crystal & symmetry & system & theory & remark & substitutional energy [eV] \\
\hline
S8 Ta1 V2 W1 & Pmm2, No. 25 & aluminum substitutional on vanadium (site 1 of 2), 1/4 substitution & PET-OMat-S (machine-learned potential) & doubtful: it includes the strain energy of another functional's geometry & 1.71 \\
As1 Ni5 Te2 & - & bismuth substitutional on arsenic in a sheet, 1/4 substitution & DFT-HSE06 & doubtful: it includes the strain energy of another functional's geometry & 0.19 \\
lanthanum platinum borocarbide & I4/mmm, No. 139 & nitrogen substitutional on carbon, 1/5 substitution & DFT-HSE06 & - & -1.81 \\
C4 Hf2 Si1 Ti1 & P3m1, No. 156 & scandium substitutional on titanium, 1/4 substitution & MS-B86bl & - & 1.28 \\
Au1 Ge2 Zr1 & C2/m, No. 12 & gallium substitutional on gold, 1/8 substitution & DFT-PBEsol & - & -0.51 \\
Zr2GaSb3 & P-4m2 & W substituting for Zr, 1 in 8 & DFT-PBEsol & - & 2.64 \\
Ga3AlN4 & Pmm2 & Si substituting for N (next to 1 Al and 3 Ga), 1 in 16 & DFT (LDA) & doubtful: it includes the strain energy of another functional's geometry & 6.24 \\
Cu1 Pd1 Sc1 Sn1 & F-43m, No. 216 & silicon substitutional on tin, 1/8 substitution & OFR2 & doubtful: it includes the strain energy of another functional's geometry & 0.16 \\
stannite Cu2CdGeSe4 & I-42m & Ag substituting for Cu, 1 in 8 & PET-OMAD-S (machine-learned potential) & - & 0.31 \\
SrYCuSe3 & Cmcm & Zn substituting for Cu, 1 in 6 & MACE-MPA-0 (machine-learned potential) & - & 0.22 \\
rock-salt TiC & Fm-3m & Cl substituting for C, 1 in 27 & r²SCAN+D3(BJ)-ATM & doubtful & 0.38 \\
tetragonal palladous oxide & P42/mmc, No. 131 & phosphorus substitutional on oxygen, 1/16 substitution & DFT-PBEsol & - & 0.80 \\
C1 Ge3 Si4 & P-4m2, No. 115 & tin substitutional on germanium (site 1 of 2), 1/12 substitution & DFT-r2SCAN & - & 1.12 \\
Hg3 S1 Te3 Zn1 & R3m, No. 160 & lithium substitutional on zinc, 1/4 substitution & DFT-PBEsol & - & -0.47 \\
ZnTe & F-43m & P substituting for Zn, 1 in 16 & OFR2 & doubtful: it includes the strain energy of another functional's geometry & 3.61 \\
Hg3 Se4 Sn1 & I-42m, No. 121 & lithium substitutional on mercury (site 2 of 2), 1/12 substitution & DFT-r2SCAN & - & -2.03 \\
SnGe5Si2 & Amm2 & C substituting for Si, 1 in 8 & DFT-PBEsol & - & 2.21 \\
tetragonal LaVO4 & I41/amd & Au substituting for V, 1 in 6 & DFT-r2SCAN & - & 12.75 \\
Ir1 Pt2 Ti1 & P4/mmm, No. 123 & gold substitutional on platinum, 1/16 substitution & DFT-HSE06 & - & 1.28 \\
C3 Hf1 Ti5 & C2/m, No. 12 & scandium substitutional on hafnium, 1/4 substitution & DFT-PBEsol & - & 0.49 \\
Ca1 Rh1 Zn1 & C2/m, No. 12 & cadmium substitutional on zinc, 1/12 substitution & r²SCAN+D3(BJ) & doubtful: it includes the strain energy of another functional's geometry & 0.40 \\
As1 Mn1 Pd5 & P4/mmm, No. 123 & lead substitutional on arsenic, 1/4 substitution & r²SCAN+rVV10 & - & 1.64 \\
Ag5Cu2 & I4/mmm & Au substituting for Ag (site 3 of 3), 1 in 25 & DFT-PBEsol & - & -0.18 \\
Ag1 Au1 La6 & C2/m, No. 12 & lithium substitutional on silver, 1/4 substitution & DFT-HSE06 & - & 0.42 \\